PBEsol predicts that a (11-20) slab of As1 In4 P3 (about 10 Å thick ({110} on the underlying cubic axes), with N for the outermost As) has an ionization energy of 5.1 eV.
r2SCAN predicts that the Cl_{Se} defect in Al1 Cd1 In1 Se4 (I-4) (1 in 20) has a lattice parameter a of 6.030 Å, a c of 10.95 Å, a ⟨d⟩ from the doped site to its 3 NNs of 2.691 Å and a per-atom volume change ΔV/V0 of 1.464 %.
r2SCAN gives a Fe3 Ni2 Pt1(110) slab (P4/mmm) (5.5 Å film) (remark: doubtful) an electron spin polarization in an energy window around EF of -59.20 %.
r2SCAN gives Al1 La2 Si1 (Pmc2₁) an average DOS within approximately ±0.4 eV of the Fermi level of 0.832 states/eV per atom.
PET-MAD-S 1.6 (machine-learned potential) gives a Br4 I1 Tl5(110) slab (I4/mmm) (13.3 Å film) a γ_surf of 0.1 J m-2.
LDA gives As1 O8 P1 Sc2 (Amm2) a reciprocal of the direction-averaged inverse hole effective mass of 2.148 mₑ.
r2SCAN gives Ni3 Si3 Y1 (I4/mmm) a lattice parameter a of 3.944 Å and a c of 24.42 Å.
HSE06 predicts that RuAlGa (Fdd2) has a theoretical Eg of 0.6 eV.
PBEsol gives an In1 Mo1 O4(010) slab (Cmmm) (6.8 Å film) (remark: doubtful: the cell isn't fully relaxed) a workfunction of 4.8 eV.
PET-OMat-S (machine-learned potential) gives a neutral Hf interstitial in Hf3Si2 (P4/mbm) (30-atom cell, Hf-rich) a ΔEf of 5.7 eV.
PBEsol predicts that Al3 Sn1 V12 (Fm-3) has an average DOS within approximately ±0.4 eV of the Fermi level of 1.393 states/eV per atom and a frequency of the highest optical mode at Γ in the computed cell of 381.1 cm^-1.
r2SCAN predicts that Cu4MoW3O14 (P1) (remark: doubtful) has a reciprocal of the direction-averaged inverse hole effective mass of 2.081 mₑ.
HSE06 predicts that the (100) surface of NbZnGa (P4/nmm) (9.2 Å film) (remark: doubtful: it includes the strain energy of another functional's geometry) has a γ_surf of 2.1 J m-2.
r²SCAN+SOC gives a Cl1 Hg1 Tl1(100) slab (P4/nmm) (6.5 Å film) a γ_surf of 0.2 J m-2.
mBEEF predicts that a neutral Y-on-Zn antisite in YHf2Zn6 (P6/mmm) (27-atom cell) has an average DOS within approximately ±0.4 eV of the Fermi level of 0.531 states/eV per atom.
PBEsol predicts that the Ge_{Sc}⁰ defect (8-fold site) in Ge4 Sc3 (Cmcm) (42-atom cell, Sc-rich) has a ΔEf of 4.7 eV.
LDA gives a Cd2 Mg1 Se3(11-20) slab (P-3m1) (7.9 Å film) (remark: doubtful: it includes the strain energy of another functional's geometry) a γ_surf of 0.7 J m-2.
r2SCAN predicts that a Fe4 Mo1(110) slab (I4/m) (13.5 Å film) (remark: doubtful) has a workfunction of 3.8 eV.
PBEsol predicts that a Br1 Ca1 H1 S1(11-20) slab (P6₃mc) (10.8 Å film) has an electron affinity χ of 2.1 eV.
r2SCAN predicts that a Cu2 Ga1 Y2(010) slab (C2/c) (10.8 Å film) has an average DOS within approximately ±0.2 eV of the Fermi level of 0.722 states/eV per atom.
HSE12s gives the Ta_{Y} defect in La2 Mg1 Y1 (P4mm) (1 in 8) (remark: doubtful: the cells may differ in a second way, such as a distortion that only some of them made, so their differences needn't come from the stated change) an average DOS within approximately ±0.4 eV of the Fermi level of 1.078 states/eV per atom.
PBEsol predicts that Cu1 Lu1 Pb1 Se3 (Cmcm) has a mean atomic volume of 23 Å3/atom.
r2SCAN predicts that the V_{S}⁰ defect (next to 3 Sn) in Hf1 S6 Se2 Sn3 (C2/m) (24-atom cell) has an average nearest-neighbor outward relaxation at the defect site of 0.060 Å and a largest host-atom relaxation distance of 0.761 Å.
PBEsol predicts that a B6 Cr1 Hf2(10-10) slab (P6/mmm) (9.2 Å film) has a nearest-neighbor distance averaged over all atoms of 1.941 Å, a z_max − z_min of the slab's atomic positions of 7.773 Å and a shortest nearest-neighbor distance of 1.640 Å.
GAM gives Mn1 Pt3 (P6₃/mmc) a magnetic moment of 1.1 Bohr magnetons per atom. When Mn1 Pt3 (Cu3Au type, Pm-3m) is measured, the saturation moment per atom is 1.03 μB (77 K).
r2SCAN predicts that the Sn_{Pt} defect in fluorite-type PtIn₂ (1 in 8) has an average DOS within approximately ±0.4 eV of the Fermi level of 0.353 states/eV per atom.
HSE06+D3 gives Mo1 S3 Se1 Te2 W2 (Cm) a crystallographic density Dx of 8.024 g/cm³, a nearest-neighbor distance averaged over all atoms of 2.471 Å, a lattice parameter a of 16.94 Å, a lattice parameter b of 3.278 Å, a c of 6.961 Å and a β angle of the conventional unit cell of 106.8 degrees.
r²SCAN+D3(BJ)-ATM gives Cd1 F6 Fr2 K1 (I4/m) (remark: doubtful: the average over energy may be far from the value at the Fermi level itself, and can even change the other way) an average DOS within approximately ±0.4 eV of the Fermi level of 0.570 states/eV per atom.
r2SCAN gives a Mg1 Ni2 Ta1(110) slab (P4/mmm) (6.5 Å film) a γ_surf of 1.8 J m-2.
PBEsol predicts that orthorhombic Ba₂SiO₄ (Pnma) has a formation energy from the elements of -3.1 eV atom⁻¹. Measurements on it find a formation enthalpy of -2287.8 kJ/mol (298 K).
PBEsol predicts that an Al3 Cu1 Ru1(110) slab (I4mm) (4.4 Å film) has a γ_surf of 1.5 J m-2.
vdW-DF-C09 gives Ag2 Ba1 S2 Se2 Sn1 (C2) a reciprocal of the direction-averaged inverse hole effective mass of 0.415 mₑ.